Simulation summary

Calculations on ScN (space group Fm-3m) (on the lattice of TiN) with PET-OMat-S (machine-learned potential) yield a VRH shear modulus G of 233.8 GPa, an E_Hill of 584.2 GPa, a single-crystal elastic constant C11 of 828.6 GPa, a single-crystal elastic constant C12 of 167.6 GPa, a single-crystal elastic constant C44 of 185.0 GPa and a νH of 0.249.
With SevenNet-0 (machine-learned potential), we obtain for ordered Hg₃P₀.₅As₁.₅ (space group #166) (remark: doubtful: it relaxed to a cell whose proportions differ from the given one's by over 8%) a VRH shear modulus G of 6.47 GPa, an E_Hill of 18.53 GPa, a single-crystal elastic constant C11 of 49.52 GPa, a single-crystal elastic constant C12 of 36.43 GPa, a single-crystal elastic constant C13 of 50.53 GPa and a single-crystal elastic constant C33 of 75.60 GPa.
Calculations on Fe4Ni (space group Fmmm) with EAM (force field) yield a VRH shear modulus G of 64.26 GPa, an E_Hill of 169.9 GPa, a νH of 0.322, a polycrystalline longitudinal elastic wave velocity vl of 5.526 km s⁻¹, a shear sound speed (polycrystalline) of 2.830 km s⁻¹ and a Debye characteristic temperature from elastic data of 416.0 K.
Calculations on FeCoPt (space group Imm2) with SevenNet-l3i5 (machine-learned potential) (remark: doubtful: it relaxed to a cell whose proportions differ from the given one's by over 8%) yield a VRH shear modulus G of 47.81 GPa, an E_Hill of 132.9 GPa, a νH of 0.390, a polycrystalline longitudinal elastic wave velocity vl of 4.455 km s⁻¹, a shear sound speed (polycrystalline) of 1.890 km s⁻¹ and a Debye characteristic temperature from elastic data of 271.8 K.
Calculations on wurtzite AlSb (space group #186) with DFT (LDA) yield a VRH shear modulus G of 31.45 GPa, an E_Hill of 79.58 GPa, a single-crystal elastic constant C11 of 102.9 GPa, a single-crystal elastic constant C12 of 37.70 GPa and a single-crystal elastic constant C13 of 26.97 GPa. Experimentally, AlSb (F-43m) has a Young's modulus of 83 GPa (polycrystal, 298 K). Experimentally, AlSb (zincblende, F-43m) has a shear modulus of 31.1 GPa (isotropic polycrystal average).
With DFT-PBE, we obtain for normal spinel MgGa₂O₄ a VRH shear modulus G of 75.61 GPa, an E_Hill of 196.4 GPa, a total energy with respect to the Imma structure of 5.61 meV atom⁻¹, a νH of 0.299 and a polycrystalline longitudinal elastic wave velocity vl of 7.246 km s⁻¹.
Calculations on ordered Ge₂.₅Si₀.₅N₄ (space group #166) with PET-OMat-S (machine-learned potential) yield a VRH shear modulus G of 177.7 GPa, an E_Hill of 417.7 GPa, a single-crystal elastic constant C11 of 487.7 GPa, a single-crystal elastic constant C12 of 104.2 GPa, a single-crystal elastic constant C13 of 48.86 GPa and a single-crystal elastic constant C33 of 548.8 GPa.
With SevenNet-l3i5 (machine-learned potential), we obtain for MnCo3 (space group P4/mmm) a VRH shear modulus G of 109.8 GPa, an E_Hill of 305.7 GPa, an ω_max(Γ) of the simulation cell of 296.9 cm-1, a νH of 0.392, a polycrystalline longitudinal elastic wave velocity vl of 8.095 km s⁻¹ and a shear sound speed (polycrystalline) of 3.409 km s⁻¹.
With DFT (LDA), we obtain for 2H-CuAlO₂ a VRH shear modulus G of 87.61 GPa, an E_Hill of 228.8 GPa, a single-crystal elastic constant C11 of 319.8 GPa, a single-crystal elastic constant C12 of 82.38 GPa and a single-crystal elastic constant C13 of 105.1 GPa.
With PET-OMAD-S (machine-learned potential), we obtain for ordered W₀.₅Mo₀.₅N (space group #156) (ordered, space group P3m1, 6% unlike pairs) a VRH shear modulus G of 188.8 GPa, an E_Hill of 481.7 GPa, a single-crystal elastic constant C11 of 562.4 GPa, a single-crystal elastic constant C12 of 233.0 GPa, a single-crystal elastic constant C13 of 243.0 GPa and a single-crystal elastic constant C33 of 671.7 GPa.
Calculations on MgZrHg₆ (space group #187) with PET-OMat-S (machine-learned potential) yield a VRH shear modulus G of 8.56 GPa, an E_Hill of 24.48 GPa, a single-crystal elastic constant C11 of 64.03 GPa, a single-crystal elastic constant C12 of 59.76 GPa, a single-crystal elastic constant C13 of 43.77 GPa and a single-crystal elastic constant C33 of 112.1 GPa.
Calculations on OsSe₂ (space group #58) with DFT-PBEsol yield a VRH shear modulus G of 98.10 GPa and an E_Hill of 245.1 GPa.
Calculations on CoPt₂Ni (space group #65) with PET-OMat-S (machine-learned potential) yield a VRH shear modulus G of 93.64 GPa, an E_Hill of 239.7 GPa, a νH of 0.280, a polycrystalline longitudinal elastic wave velocity vl of 4.409 km s⁻¹, a shear sound speed (polycrystalline) of 2.437 km s⁻¹ and a Debye characteristic temperature from elastic data of 340.6 K.
Calculations on MnGaSe₂I (space group #10) with MACE-MPA-0 (machine-learned potential) (remark: not the ground state) yield a VRH shear modulus G of 10.23 GPa, an E_Hill of 27.85 GPa, a νH of 0.361, a polycrystalline longitudinal elastic wave velocity vl of 3.090 km s⁻¹, a shear sound speed (polycrystalline) of 1.439 km s⁻¹ and a Debye characteristic temperature from elastic data of 159.8 K.
Calculations on In3GaTeSe3 (space group Pm) with PET-MAD-S 1.6+D3(BJ) (machine-learned potential) yield a VRH shear modulus G of 15.59 GPa, an E_Hill of 39.47 GPa and a νH of 0.266.
Calculations on Pd3NiGe2Si2 (space group Pm) with MACE-MPA-0 (machine-learned potential) yield a VRH shear modulus G of 52.92 GPa, an E_Hill of 139.7 GPa, a νH of 0.320, a polycrystalline longitudinal elastic wave velocity vl of 4.969 km s⁻¹, a shear sound speed (polycrystalline) of 2.559 km s⁻¹ and a Debye characteristic temperature from elastic data of 346.8 K.
With DFT-PBE, we obtain for cubic ZrO₂ (space group #225) a VRH shear modulus G of 106.6 GPa, an E_Hill of 278.3 GPa, a single-crystal elastic constant C11 of 529.1 GPa, a single-crystal elastic constant C12 of 92.42 GPa and a single-crystal elastic constant C44 of 63.02 GPa. Experiment gives ZrO2 (Fm-3m) a Young's modulus of 200 GPa (cubic, ceramic, 293 K), a C11 of 410 GPa (cubic, single crystal), a C12 of 110 GPa (cubic, single crystal, Y2O3-stabilised, 4-20 wt% Y2O3) and a C44 of 60 GPa (cubic, single crystal, Y2O3-stabilised, 4-20 wt% Y2O3). Experiment gives ZrO2 (monoclinic, P21/c) a shear modulus of 96.5 GPa.
Calculations on In₂GaSb₃ (space group #44) with DFT (LDA) (remark: doubtful) yield a VRH shear modulus G of 23.45 GPa, an E_Hill of 60.70 GPa, a νH of 0.294, an estimated Vickers hardness (empirical correlation) of 3.541 GPa, a polycrystalline longitudinal elastic wave velocity vl of 3.720 km s⁻¹ and a shear sound speed (polycrystalline) of 2.008 km s⁻¹.
With DFT-r2SCAN, we obtain for α-cristobalite-like CO₂ (space group #92) a VRH shear modulus G of 149.0 GPa, an E_Hill of 332.8 GPa, a single-crystal elastic constant C11 of 373.7 GPa, a single-crystal elastic constant C12 of 28.62 GPa, a single-crystal elastic constant C13 of 70.04 GPa and a single-crystal elastic constant C33 of 234.6 GPa. Experiment gives CO2 (solid, Pa-3) a Young's modulus of 13.12 GPa (80 K).
Calculations on Ba₂SrTi₃O₉ (space group #156) with rigid-ion Morse (force field) (remark: doubtful) yield a VRH shear modulus G of 89.49 GPa, an E_Hill of 227.2 GPa, a νH of 0.270, a polycrystalline longitudinal elastic wave velocity vl of 7.043 km s⁻¹, a shear sound speed (polycrystalline) of 3.956 km s⁻¹ and a Debye characteristic temperature from elastic data of 563.5 K.
Calculations on TlAlSb₂ (space group #115) with DFT-PBEsol yield a VRH shear modulus G of 19.95 GPa, an E_Hill of 51.94 GPa, a single-crystal elastic constant C11 of 73.75 GPa, a single-crystal elastic constant C12 of 24.59 GPa, a single-crystal elastic constant C13 of 34.14 GPa and a single-crystal elastic constant C33 of 60.16 GPa.
Calculations on B3 BeS with r²SCAN+D4 yield a VRH shear modulus G of 70.06 GPa, an E_Hill of 170.5 GPa, a single-crystal elastic constant C11 of 166.9 GPa, a single-crystal elastic constant C12 of 66.96 GPa and a single-crystal elastic constant C44 of 87.85 GPa.
With PET-OMat-S (machine-learned potential), we obtain for InAuP₂ (space group #115) a VRH shear modulus G of 19.07 GPa, an E_Hill of 51.90 GPa, a single-crystal elastic constant C11 of 144.9 GPa, a single-crystal elastic constant C12 of 45.72 GPa, a single-crystal elastic constant C13 of 52.94 GPa and a single-crystal elastic constant C33 of 52.29 GPa.
Calculations on BaCoPtAs₂ (space group #119) with MACE-MPA-0 (machine-learned potential) (remark: not the ground state) yield a VRH shear modulus G of 22.83 GPa, an E_Hill of 60.01 GPa, a single-crystal elastic constant C11 of 112.7 GPa, a single-crystal elastic constant C12 of 20.84 GPa, a single-crystal elastic constant C13 of 45.20 GPa and a single-crystal elastic constant C33 of 54.90 GPa.